First-principles data

Q: What does DFT-r2SCAN give for Cd4HgO5 (space group Cm)?
A: The net magnetic moment μ is 0.00 μB per atom.